Computed values

Crystal  Space group  Case  Functional  Remark  Result
wurtzite ZnO  P63mc  Si on Zn's site next to a vacancy of Zn, charge +1, spin 1/2, about C1 symmetry, nucleus: Si with 4 O at 1.62 to 1.67 Å, part of the defect, 5.28 Å from the atom with the most spin  PBEsol on HSE06 geometries  -  net spin on the atom (in its Voronoi cell) 0.000 electrons
alpha-aluminum oxide  -  Fe-on-Al substitution (Fe_Al), charge +2, spin 3/2, about C3 symmetry, nucleus: Fe with 6 O at 1.80 to 1.91 Å, part of the defect and with the most spin  r²SCAN on HSE06 geometries  -  net spin on the atom (in its Voronoi cell) 2.495 electrons
monoclinic HfO2  P21/c  Al on Hf's site next to a vacancy of O, charge 0, spin 1/2, on the O site with 3 Hf at a mean 2.08 Å, about C1 symmetry, nucleus: Hf with 6 O at 2.03 to 2.25 Å, 3.41 Å from the atom with the most spin  DD-PBE0 on HSE06 geometries  -  net spin on the atom (in its Voronoi cell) 0.234 electrons
disilicon dinitride oxide (Si₂N₂O)  Cmc2₁  H–vacancy defect pair (Hᵢ–V_Si), charge -2, spin 1/2, about C1 symmetry, nucleus: Si with 1 O at 1.62 Å and 3 N at 1.69 to 1.75 Å, 1.69 Å from the atom with the most spin  PBEsol on HSE06 geometries  -  net spin on the atom (in its Voronoi cell) 0.002 electrons
β-silicon nitride  -  vacancy–Mg defect pair (V_N–Mg_Si), charge 0, spin 1/2, on the N site with 3 Si at a mean 1.73 Å, about Cs symmetry, nucleus: Si with 3 N at 1.69 Å, with the most spin  PBEsol on HSE06 geometries  this charge is never the stable one  net spin on the atom (in its Voronoi cell) 0.243 electrons
α-quartz silica  -  N–N defect pair (N_O–N_O), charge -1, spin 1/2, about C1 symmetry, nucleus: Si with 1 N at 1.63 Å and 3 O at 1.64 to 1.65 Å, 3.56 Å from the atom with the most spin  r²SCAN on HSE06 geometries  HSE06, which gave the structure, may spread the hole too far  net spin on the atom (in its Voronoi cell) 0.008 electrons
gallium phosphide (GaP)  -  phosphorus–gallium divacancy (V_P–V_Ga), charge -3, spin 1/2, about Cs symmetry, nucleus: P with 4 Ga at 2.36 to 2.37 Å, 6.03 Å from the atom with the most spin, mean of 2 alike  DFT-HSE06  -  net spin on the atom (in its Voronoi cell) 0.016 electrons; net s spin on the atom (in its PAW sphere) 0.003 electrons; net p spin on the atom (in its PAW sphere) 0.007 electrons
monoclinic zirconium dioxide  P2₁/c  vacancy–N defect pair (V_O–N_O), charge 0, spin 1/2, on the O site with 4 Zr at a mean 2.21 Å and the O site with 3 Zr at a mean 2.09 Å, about C1 symmetry, nucleus: Zr with 5 O at 2.09 to 2.18 Å and 1 N at 2.12 Å, 4.14 Å from the atom with the most spin  r²SCAN on HSE06 geometries  -  net spin on the atom (in its Voronoi cell) 0.173 electrons
diamond cubic Si  Fd-3m  Au on Si's site next to interstitial C, charge -2, spin 1/2, about Cs symmetry, nucleus: Si with 1 C at 1.82 Å, 3 Si at 2.34 to 2.49 Å and 1 Au at 2.52 Å, 1.82 Å from the atom with the most spin  r²SCAN on HSE06 geometries  another electronic state than HSE06's  net spin on the atom (in its Voronoi cell) 0.007 electrons
β-gallium(III) oxide  C2/m  vacancy on the Ga sublattice (V_Ga), charge 0, spin 1/2, on the Ga site with 4 O at a mean 1.84 Å, about C1 symmetry, nucleus: Ga with 6 O at 1.92 to 2.20 Å, 2.2 Å from the atom with the most spin  DD-PBE0 on HSE06 geometries  this charge is never the stable one  net spin on the atom (in its Voronoi cell) -0.001 electrons
IGZO (InGaZnO₄)  P2/m  vacancy–Sn defect pair (V_In–Sn_In), Ga and Zn ordered in rows, charge -1, spin 1/2, on the In site with 6 O at a mean 2.19 Å and the In site with 6 O at a mean 2.19 Å, about C1 symmetry, nucleus: In with 6 O at 2.14 to 2.22 Å, 5.07 Å from the atom with the most spin  DD-PBE0 on HSE06 geometries  -  net spin on the atom (in its Voronoi cell) 0.000 electrons
ordered Hf₀.₅Zr₀.₅O₂  Pc  F-on-O substitution (F_O), polar orthorhombic phase, Hf and Zr in alternate (001) planes, charge 0, spin 1/2, on the O site with 1 Hf and 2 Zr at a mean 2.11 Å, about C1 symmetry, nucleus: Hf with 7 O at 2.05 to 2.25 Å, 3.25 Å from the atom with the most spin  PBEsol on HSE06 geometries  -  net spin on the atom (in its Voronoi cell) 0.079 electrons
4H-silicon carbide  -  vacancy–Ti defect pair (V_Si–Ti_Si), 4H polytype, charge -2, spin 1, on the hexagonal site of Si and the quasi-cubic site of Si, about Cs symmetry, nucleus: Si with 4 C at 1.84 to 1.91 Å, 3.65 Å from the atom with the most spin  DFT-HSE06  -  net spin on the atom (in its Voronoi cell) 0.001 electrons; net s spin on the atom (in its PAW sphere) -0.003 electrons; net p spin on the atom (in its PAW sphere) -0.006 electrons; net d spin on the atom (in its PAW sphere) 0.007 electrons
rutile tin dioxide  -  Mg-on-Sn substitution (Mg_Sn), charge -1, spin 1/2, about Cs symmetry, nucleus: Sn with 6 O at 2.01 to 2.08 Å, 4.66 Å from the atom with the most spin  DFT-HSE06  -  net spin on the atom (in its Voronoi cell) 0.000 electrons
cubic yttria  Ia3̄  vacancy on the O sublattice (V_O), charge +1, spin 1/2, about C1 symmetry, nucleus: Y with 5 O at 2.21 to 2.31 Å, with the most spin  DD-PBE0 on HSE06 geometries  -  net spin on the atom (in its Voronoi cell) 0.219 electrons
HfSiO4  I41/amd  Al on Si's site, charge +1, spin 1, about C2 symmetry, nucleus: Si with 4 O at 1.62 to 1.63 Å, 3.27 Å from the atom with the most spin, mean of 2 alike  r²SCAN on HSE06 geometries  a lower, rearranged state exists  net spin on the atom (in its Voronoi cell) -0.003 electrons
zinc-blende SiGe  F-43m  interstitial H, an ordered alloy, charge 0, spin 1/2, about C3v symmetry, nucleus: Ge with 4 Si at 2.40 to 2.42 Å, 4.0 Å from the atom with the most spin, mean of 3 alike  PBEsol on HSE06 geometries  this charge is never the stable one; probably depends on the cell's size; sensitive to the k-mesh  net spin on the atom (in its Voronoi cell) 0.015 electrons
aluminum nitride (AlN)  -  P-on-N substitution (P_N), charge +3, spin 1/2, about C1 symmetry, nucleus: Al with 4 N at 1.87 to 1.91 Å, 4.98 Å from the atom with the most spin  PBEsol on HSE06 geometries  a lower, rearranged state exists  net spin on the atom (in its Voronoi cell) 0.008 electrons
bixbyite indium(III) oxide  Ia3̄  Si–N defect pair (Si_In–N_O), charge +1, spin 1/2, on the In site with 6 O at a mean 2.19 Å, about C1 symmetry, nucleus: In with 1 N at 2.12 Å and 4 O at 2.17 to 2.22 Å, 2.12 Å from the atom with the most spin  DFT-HSE06  this charge is never the stable one  net spin on the atom (in its Voronoi cell) -0.005 electrons; net s spin on the atom (in its PAW sphere) -0.010 electrons; net p spin on the atom (in its PAW sphere) -0.006 electrons; net d spin on the atom (in its PAW sphere) 0.003 electrons
hexagonal lanthana  -  vacancy–N defect pair (V_La–N_O), charge +1, spin 1/2, on the O site with 4 La at a mean 2.39 Å, about C1 symmetry, nucleus: La with 7 O at 2.30 to 2.78 Å, 3.73 Å from the atom with the most spin  DD-PBE0 on HSE06 geometries  -  net spin on the atom (in its Voronoi cell) 0.006 electrons